{"compound": "bond-breaking step O₃* → O₂* + O* on oxygen-precovered iridium (111), 9.7 O nm⁻²", "system": "simulation cell of 1.03 nm² in the surface plane", "method": "optB88-vdW//rev-vdW-DF2", "remark": "the same calculation in rev-vdW-DF2 missed its lab check on clean surfaces' barriers; the layer rearranges into a higher form than its reference, and a lower one may exist; it may split as it lands; the search may have missed a lower arrangement of the layer; the barrier may be too low, as DFT didn't follow the whole path", "activation energy from the adsorbed reactant [eV]": 0.01}
{"compound": "zinc-blende silicon carbide", "system": "Se_{C} defect, 1×10²⁰ cm⁻³ of defects in the +2 charge state, neglecting phonon-carrier scattering", "method": "HSE06 (partly with r²SCAN force constants) + T-matrix and Boltzmann transport", "remark": "the same calculation in r2SCAN missed its lab check on dopants that give free carriers", "average phonon-defect scattering rate at 2 THz due to the mass difference only [ns⁻¹]": 0.44, "average phonon-defect scattering rate at 3 THz due to the mass difference only [ns⁻¹]": 3.0, "average phonon-defect scattering rate at 4 THz due to the mass difference only [ns⁻¹]": 15, "average phonon-defect scattering rate at 6 THz due to the mass difference only [ns⁻¹]": 240, "average phonon-defect scattering rate at 8 THz due to the mass difference only [ns⁻¹]": 110, "average phonon-defect scattering rate at 12 THz due to the mass difference only [ns⁻¹]": 60}
{"compound": "polar orthorhombic (Pca2_1) HfO₂, Gd on 12.5% of cation sites, Si on 6.25% of cation sites, compensating O vacancies on 3.12% of O sites", "system": "stress-free, one Hf₂₆Gd₄Si₂O₆₂ SQS, monodomain, 1 = long axis, 3 = polarization direction with fluorite as the nonpolar reference", "method": "DFT (LDA)", "remark": "not checked against measurements; the polar phase is strongly distorted; functionals disagree widely", "d33 [pm/V]": -2.8, "effective thin-film piezoelectric constant d33,f, clamped in plane, along c [pm/V]": -4.38}
{"compound": "a-InGaZnO₄ (cooling rate 270 K/ps)", "system": "In atom (bonded to 5 O; 2.98 Å from the defect) at interstitial H (charge -1; as a hydroxyl; nearest metals In at 2.6 Å, In at 2.7 Å, Ga at 2.8 Å, In at 2.8 Å and In at 3.0 Å)", "method": "DFT-r2SCAN", "remark": "such values missed their lab check, which had only other elements; a learned potential made the glass; metals trap two of the electrons, and in HSE06 such forms are almost never as stable as charge +1; includes a lasting rearrangement of the glass; the sign means little, as η is near 1", "¹¹⁵In quadrupole coupling C_Q (eQV_zz/h) [MHz]": -145, "quadrupolar asymmetry parameter ηQ": 0.92}
{"compound": "MgSiO₃ (amorphous)", "system": "reaction Si-O + NH3 → Si-NH2 + H-O of one molecule with one Si-O bond, Si–O scission at a site chosen as representative, 1.62 Å bond, target Si bound to 4 O, leaving-group O shared by 1 Si and 3 Mg at 80°, 128° and 139° to the cleaved bond", "method": "r²SCAN+rVV10", "remark": "not checked against measurements; a learned potential made the glass; other bonds change too; the search is unsure in glasses with a metal; counted from a lower form of the glass", "pre-reactive complex energy relative to the separated reactants (free molecule and empty glass) [eV]": 0.92}
{"compound": "monoclinic P21/c HfO₂ doped with 6.25% Si on the cation sites", "system": "epitaxial constraint: polar phase (111), biaxial strain -1%, orientation of lowest energy for this phase, 1 SQS, Hf₃₀Si₂O₆₄", "method": "HSE06 on r²SCAN+rVV10 geometries", "remark": "not checked against measurements; the monoclinic phase is strongly distorted", "ΔE relative to the polar Pca2_1 film [meV per formula unit]": -40.0}
{"compound": "Σ67 STGB in fcc Rh (GB plane (972), rotation axis [-111])", "method": "DFT-r2SCAN", "remark": "this method missed its lab check", "excess energy of the grain boundary per unit area [J/m²]": 1.564, "excess volume normalized by grain boundary area [Å]": 0.32}
{"compound": "zinc-blende aluminum arsenide", "space_group": "F-43m, cubic", "system": "Mgᵢ defect, 1×10²⁰ cm⁻³ of defects in the +2 charge state, neglecting phonon-carrier scattering", "method": "HSE06 (partly with r²SCAN force constants) + T-matrix and Boltzmann transport", "remark": "the same calculation in r2SCAN missed its lab check on dopants that give free carriers; the defect's scattering is probably a little low", "lattice thermal conductivity κL at 300 K with the defect modeled as a massless force-constant perturbation [W/m-K]": 53.9}
{"compound": "Al2O3", "system": "recoiling O atom, corundum structure, bonded to 4 Al, 190-atom cell at 0 K, kicked along [-0.77 -0.23 1 0.05], 53° from pointing at a bonded neighbour, on a line that passes 0.6 Å from the O atom 2.5 Å ahead, one trajectory after a recoil of 24.8 eV", "method": "r²SCAN molecular dynamics", "primary knock-on atom (PKA) kinetic energy Ek at a simulation time of 2.62 fs [eV]": 22.97, "primary knock-on atom (PKA) kinetic energy Ek at a simulation time of 3.99 fs [eV]": 20.71, "primary knock-on atom (PKA) kinetic energy Ek at a simulation time of 5.44 fs [eV]": 17.57, "primary knock-on atom (PKA) kinetic energy Ek at a simulation time of 8.83 fs [eV]": 10.49, "primary knock-on atom (PKA) kinetic energy Ek at a simulation time of 13.35 fs [eV]": 5.48, "primary knock-on atom (PKA) kinetic energy Ek at a simulation time of 19.2 fs [eV]": 2.60}
{"compound": "diamond cubic Si", "space_group": "Fd-3m", "system": "In on Si's site, charge -1", "method": "DFT-r2SCAN", "distance between In and its 4 nearest Si neighbours [Å]": 2.51, "In–Si stretching force constant for the 4 nearest Si neighbors [eV/Å²]": 7.4}
{"compound": "In-Ga-O in the amorphous phase (In:Ga at. ratio 3:1)", "system": "12 O atoms (those within 4 Å of the defect) at interstitial H (charge -1; as H on metal; nearest metals In at 1.8 Å, In at 2.1 Å, In at 3.1 Å, In at 3.5 Å and In at 3.7 Å)", "method": "DFT-r2SCAN", "remark": "not checked against measurements; a learned potential made the glass; usually not the lowest form at this charge; without the cell's charged background, about 0.2 eV higher per unit of positive charge", "mean O 1s binding energy shift in the initial-state approximation, relative to the same atoms without the defect [eV]": -0.22}
{"compound": "non-crystalline In–Ga–Zn oxide with [In]:[Ga]:[Zn] = 2:1:3", "system": "In atom (neighbours O at 2.06, 2.06, 2.08, 2.17 and 2.29 Å; nearest metal Zn at 3.28 Å; 4.36 Å from the defect) at an O vacancy (charge +1; the missing O was bonded to 2 In and 2 Zn; nearest metals Zn at 2.0 Å, In at 2.0 Å, In at 2.4 Å, Zn at 2.8 Å and In at 3.4 Å)", "method": "HSE06 on r²SCAN geometries", "remark": "a learned potential made the glass; it may ionize in a larger cell; this form is never the stable one in HSE06", "integrated s spin density within the atom's PAW sphere [electrons]": 0.003, "p contribution to the atom's net spin in its projector augmented-wave (PAW) sphere [electrons]": 0.000, "d-projected spin population within the atomic PAW sphere [electrons]": 0.000}
{"compound": "clean Pt(111)", "system": "reaction Mo(NtBu)2(NMe2)2 → Mo(NtBu)2(NMe2)* + NMe2* (Mo(NtBu)2(NMe2)2 = bis(tert-butylimido)bis(dimethylamido)molybdenum), lateral cell area: 1.07 nm²", "method": "optB88-vdW//r²SCAN+rVV10", "remark": "not checked against measurements; its electronic state is in doubt", "ΔE_rxn (separated reactants → adsorbed products, surface annealed) [eV]": -3.28}
{"compound": "Al(CH3CH(CH2)CH3)2(N(CH3)2) adsorbed on Al/Sc-terminated Al3Sc(111)", "method": "detailed balance with unit sticking on optB88-vdW//rev-vdW-DF2", "remark": "the same calculation in rev-vdW-DF2 missed its lab check on binding energies", "log10 of the desorption rate constant in s⁻¹ at 200 °C": -2.3, "log10 of the desorption rate constant in s⁻¹ at 300 °C": 1.6, "log10 of the desorption rate constant in s⁻¹ at 400 °C": 4.2}
{"compound": "HfO₂/Si(001) stack", "system": "O atom (bonded to 2 Si at 1.64 Å with an angle of 157°; 1.6 Å from the defect's centre; 0.2 Å into the Si from the interface) at a Si dangling bond (backed by two Si and one O) (charge 0; spin moment 1 μB; 0.6 Å into the Si from the interface) in a stack", "method": "PBEsol ΔSCF on HSE06 geometries", "remark": "atoms' shifts narrowly missed their lab check; one small model of the interface; the mean of any spin-split line", "O 1s core-level shift relative to the same atom in the defect-free structure [eV]": -0.11}
{"compound": "CCHCH₂CO* + O* → CCHCHCO* + OH* on Ru(0001)", "method": "harmonic transition-state theory on rev-vdW-DF2", "remark": "this method missed its lab check on barriers", "log10(kf/s⁻¹) at 200 °C, per site at unit coverages": 0.9, "log10(kf/s⁻¹) at 300 °C, per site at unit coverages": 3.1, "log10(kf/s⁻¹) at 400 °C, per site at unit coverages": 4.6, "log10 of the backward rate constant in site⁻¹ s⁻¹ at 300 °C and unit coverages": 5.1}